Formula	Space group	Method	Result
Y5O4(TeO3)2Cl3	C2/m	r²SCAN	electron occupation of the 4d subshell per yttrium atom 1.2; normalized first moment of the occupied Y 4d projected density of states about the VBM -2.26 eV; electron occupation of the 5s subshell per tellurium atom 1.3; normalized first moment of the occupied Te 5s projected density of states about the VBM -7.95 eV; electron occupation of the 5p subshell per tellurium atom 1.9; normalized first moment of the occupied Te 5p projected density of states about the VBM -4.15 eV
LaPt3Al2	Cmcm, no. 63	r²SCAN	electron occupation of the 3p subshell per aluminum atom 2.1; E_F-referenced center of mass of the occupied Al 3p partial DOS -3.99 eV
CsNH2	P1, no. 1	r²SCAN	electron occupation of the 5p subshell per cesium atom 5.9; normalized first moment of the occupied Cs 5p projected density of states about the VBM -8.23 eV; electron occupation of the 2p subshell per nitrogen atom 4.5; normalized first moment of the occupied N 2p projected density of states about the VBM -2.36 eV; electron occupation of the 1s subshell per hydrogen atom 0.5; normalized first moment of the occupied H 1s projected density of states about the VBM -5.60 eV
BaGa2Sb2	Pnma, no. 62	r2SCAN+rVV10	electron occupation of the 5p subshell per barium atom 6.0; normalized first moment of the occupied Ba 5p projected density of states about the VBM -13.94 eV; electron occupation of the 4s subshell per gallium atom 1.2; normalized first moment of the occupied Ga 4s projected density of states about the VBM -6.74 eV; electron occupation of the 4p subshell per gallium atom 2.1; electron occupation of the 5s subshell per antimony atom 1.6
Hf2Rh2Au	P4/mbm, no. 127	r²SCAN	electron occupation of the 5d subshell per hafnium atom 2.9; E_F-referenced center of mass of the occupied Hf 5d partial DOS -2.95 eV; electron occupation of the 4d subshell per rhodium atom 8.3; E_F-referenced center of mass of the occupied Rh 4d partial DOS -3.03 eV; electron occupation of the 5d subshell per gold atom 9.6; E_F-referenced center of mass of the occupied Au 5d partial DOS -4.77 eV
La4Bi2AsS	Imma, no. 74	r2SCAN+rVV10	electron occupation of the 5d subshell per lanthanum atom 2.0; electron occupation of the 4f subshell per lanthanum atom 0.2; E_F-referenced center of mass of the occupied La 4f partial DOS -1.84 eV; electron occupation of the 6s subshell per bismuth atom 1.6; E_F-referenced center of mass of the occupied Bi 6s partial DOS -10.56 eV; electron occupation of the 6p subshell per bismuth atom 3.6
MgNi3Zn2	P4/mmm, no. 123	r²SCAN	electron occupation of the 3d subshell per nickel atom 9.1; E_F-referenced center of mass of the occupied Ni 3d partial DOS -1.74 eV; electron occupation of the 3d subshell per zinc atom 10; E_F-referenced center of mass of the occupied Zn 3d partial DOS -7.38 eV
PdAuZn6	P4/mmm, no. 123	r²SCAN	electron occupation of the 4d subshell per palladium atom 9.6; E_F-referenced center of mass of the occupied Pd 4d partial DOS -3.62 eV; electron occupation of the 5d subshell per gold atom 9.8; E_F-referenced center of mass of the occupied Au 5d partial DOS -5.52 eV; electron occupation of the 3d subshell per zinc atom 10; E_F-referenced center of mass of the occupied Zn 3d partial DOS -7.91 eV
Gd(OH)2Cl	P21/m, no. 11	r²SCAN	electron occupation of the 5d subshell per gadolinium atom 1.1; normalized first moment of the occupied Gd 5d projected density of states about the VBM -2.55 eV; electron occupation of the 4f subshell per gadolinium atom 7.1; normalized first moment of the occupied Gd 4f projected density of states about the VBM -2.47 eV; electron occupation of the 2p subshell per oxygen atom 4.9; normalized first moment of the occupied O 2p projected density of states about the VBM -2.55 eV
BaZn2GaGe	I4mm, no. 107	r²SCAN	electron occupation of the 5p subshell per barium atom 6.0; E_F-referenced center of mass of the occupied Ba 5p partial DOS -13.36 eV; electron occupation of the 3d subshell per zinc atom 10; E_F-referenced center of mass of the occupied Zn 3d partial DOS -7.37 eV; electron occupation of the 4s subshell per gallium atom 1.5; E_F-referenced center of mass of the occupied Ga 4s partial DOS -6.22 eV
Ga2Te3	C2/m, no. 12	r2SCAN+rVV10	electron occupation of the 4s subshell per gallium atom 1.2; normalized first moment of the occupied Ga 4s projected density of states about the VBM -6.93 eV; electron occupation of the 4p subshell per gallium atom 1.9; electron occupation of the 5s subshell per tellurium atom 1.7; normalized first moment of the occupied Te 5s projected density of states about the VBM -10.97 eV; electron occupation of the 5p subshell per tellurium atom 4.2
Na4TlCu3F12	Im-3	r2SCAN+U	electron occupation of the 2p subshell per fluorine atom 5.6; E_F-referenced center of mass of the occupied F 2p partial DOS -2.56 eV